Computed values

Experimentally, GaN (P63mc) has a bulk modulus of 204 GPa (wurtzite).
Task: estimate the DFT (PBEsol) result for wurtzite gallium(III) nitride.
Answer: bulk modulus 189 GPa

Task: estimate the SevenNet-l3i5 (machine-learned potential) result for Fe₃Co₃Zn₂C₂ (P4mm, no. 99).
Answer: shear modulus (Hill average) 52.38 GPa, Young's modulus (Hill average) 143.9 GPa, elastic constant C11 284.5 GPa, elastic constant C12 123.9 GPa, elastic constant C13 139.5 GPa and elastic constant C33 352.5 GPa

Q: What does MACE-MPA-0+D3(BJ) (machine-learned potential) give for gamma-Ge3N4 (Fd-3m)?
A: The energy relative to the P63/m structure is 77.39 meV/atom.

Task: estimate the DFT (PBEsol) result for Cd₂SSe (R3m, no. 160) (-3% biaxial strain in the (0001) plane).
Answer: lowest optical phonon at the zone centre (negative if imaginary) 34.39 cm⁻¹

Task: estimate the PET-MAD-S 1.6 (machine-learned potential) result for t-hafnia (-1.2% biaxial strain in the (100) plane).
Answer: lowest optical phonon at the zone centre (negative if imaginary) -42.78 cm⁻¹

Task: estimate the PBE+D4 result for AlBAs₂ (P6̄m2, no. 187).
Answer: calculated band gap 0.00 eV

Task: estimate the r2SCAN+D3(BJ) result for LiCuH₂ (R3̄m, no. 166) (started as C2/m) (remark: doubtful: it includes the strain energy of another functional's geometry).
Answer: energy of formation -0.14 eV per atom

Q: What does r2SCAN+rVV10 give for MgZn₃O₄ (P4̄m2, no. 115) (+4.5% uniaxial strain along [110])?
A: The volume is 11.8 Å³ per atom.

Q: What does DFT (PBE) give for In2AlAsSb2 (Imm2) (-3% biaxial strain in the (001) plane)?
A: The longest distance from As to its first shell of neighbours is 2.690 Å and the strain normal to the (001) plane is 3.051 %.

Q: What does DFT (PBE) give for NaCu₃Ru₂S₆ (C2/m, no. 12) (+3.38% shear strain between [100] and [010])?
A: The mean distance to the nearest neighbour is 2.237 Å, the shortest distance from Na to its first shell of neighbours is 2.801 Å and the longest distance from Na to its first shell of neighbours is 2.900 Å.

Task: estimate the rev-vdW-DF2 result for a sheet of GeSb2Se2Te2 (remark: doubtful).
Answer: electron affinity 5.11 eV

Q: What does DFT (PBEsol) give for Li₂GaScO₄ (C2/m, no. 12)?
A: The volume is 9.5 Å³ per atom.